According to HSE06, Co on Ge's site in diamond-cubic Ge [Fd-3m] (remark: further charges may be stable) has a (−1/0) level relative to the valence band maximum of 0.08 eV and a (−1/0) level's depth below the conduction band minimum of 0.68 eV. As measured, Ge (Fd-3m) has a defect level above the valence band of 0.25 eV (for Co, deep acceptor) and a defect level below the conduction band of 0.31 eV (for Co, acceptor).
According to r2SCAN + spin-orbit coupling, electrons in δ-GaSe [P63mc] has a largest ratio of power factor to scattering time at room temperature with a thermopower of at least 100 μV/K in magnitude of 17 ×10¹⁰ W/(m K² s).
At the r²SCAN level, Sm2OS2 [P21/c] shows a polaronic electron mass of 4.2 m₀ and a hole effective mass including the polaron correction of 1.7 m₀.
According to r2SCAN+rVV10, Hg₂Cl₅ [C2/c, no. 15] has an EFG Vzz (Hg) of -55.6 ×10²¹ V/m², an electric field gradient asymmetry η at the mercury nucleus of 0.03, a Hg quadrupolar coupling magnitude of 520 MHz and a highest pure quadrupole resonance frequency of mercury of 260 MHz.
At the r2SCAN+U+rVV10 shifted to the HSE06 gap level, Rb3TlV2Cl9 [C2/m] shows an ideal solar cell efficiency for a 0.5 μm thick absorber with direct absorption only of 4.0 %.
At the r2SCAN+U with HSE06's shift level, amorphous Al70La16Sr14 oxide (remark: a learned potential made the glass) shows a computed band gap energy by the Tauc method of 5.641 eV and a refractive index at 633 nm of 1.740.
At the r²SCAN level, RhIr₂Pt₂ [C2/m, no. 12] shows an EFG Vzz (Ir) of -1.24 ×10²¹ V/m², an electric field gradient asymmetry η at the iridium nucleus of 0.90, an Ir quadrupolar coupling magnitude of 24.4 MHz and a highest pure quadrupole resonance frequency of iridium of 13.7 MHz.
At the r²SCAN level, the 197Au Mössbauer spectrum of SrMg2AuGe [I4mm] shows an Au quadrupole splitting of -2.22 mm/s, an EFG Vzz (Au) of -20.9 ×10²¹ V/m² and an electric field gradient asymmetry η at the gold nucleus of 0.00.
At the r2SCAN with HSE06 band edges level, Li at the Hf position in ferroelectric orthorhombic hafnium(IV) oxide (in the growth that favours it most) shows a defect formation energy of the +2 charge state for EF at the valence band edge of 4.03 eV, a defect formation energy of the +1 charge state for EF at the valence band edge of 3.88 eV, a defect formation energy of the -1 charge state for EF at the valence band edge of 5.79 eV, a defect formation energy of the -2 charge state for EF at the valence band edge of 7.61 eV and a defect formation energy of the -3 charge state for EF at the valence band edge of 8.99 eV.
According to r2SCAN+rVV10 with HSE06 band edges, orthorhombic FeSe₂ (010) on trigonal Ge₂Sb₂Te₅ (0001) has a valence-band edge of FeSe₂ above that of Ge₂Sb₂Te₅ of -0.27 eV and a conduction-band edge of FeSe₂ above that of Ge₂Sb₂Te₅ of 0.98 eV.
According to r²SCAN, the 193Ir Mössbauer parameters of YbRuIrGe₂ [I4̄m2, no. 119] has an Ir quadrupole splitting of 1.85 mm/s, an EFG Vzz (Ir) of 12.0 ×10²¹ V/m² and an electric field gradient asymmetry η at the iridium nucleus of 0.00.
According to r2SCAN+rVV10, LaAuTeS [Pbcm, no. 57] has an Au quadrupolar coupling magnitude of 420 MHz and a highest pure quadrupole resonance frequency of gold of 214 MHz.